Task: estimate the GGA-PBEsol result for cadmium-doped wurtzite ZnS (50% of cation sites) (stress-free, one quasi-random Zn24Cd24S48 cell, single domain) (remark: not checked against measurements).
Answer: elastic constant C11 102 GPa, elastic constant C12 55 GPa, elastic constant C13 46 GPa, elastic constant C33 117 GPa and elastic constant C44 20 GPa

Task: estimate the DFT-LDA result for polar orthorhombic ZrO₂ (space group Pca2_1) with 3.12% of the cations replaced by V and 1.56% of the anions replaced by N (stress-free, one quasi-random Zr31VO63N cell, single domain, axis 1 the long one and 3 along the polarization as counted from fluorite) (remark: not checked against measurements).
Answer: elastic constant C11 334 GPa, elastic constant C22 361 GPa, elastic constant C33 353 GPa, elastic constant C23 110 GPa, elastic constant C13 93 GPa and elastic constant C12 121 GPa

Q: What does DFT-LDA give for calcium-doped wurtzite ZnS (25% of cation sites) (stress-free, one quasi-random Zn36Ca12S48 cell, single domain) (remark: not checked against measurements)?
A: The elastic constant C11 is 82 GPa, the elastic constant C12 is 47 GPa, the elastic constant C13 is 37 GPa, the elastic constant C33 is 85 GPa and the elastic constant C44 is 20 GPa.

Task: estimate the HSE result for polar orthorhombic (Pca21) ZrO₂ with Se on 3.12% of the anion sites (stress-free, Zr32O62Se2 cell, single domain, axis 1 the long one and 3 along the polarization as counted from fluorite) (remark: not checked against measurements).
Answer: elastic constant C11 332 GPa, elastic constant C22 342 GPa, elastic constant C33 343 GPa, elastic constant C23 120 GPa, elastic constant C13 94 GPa and elastic constant C12 143 GPa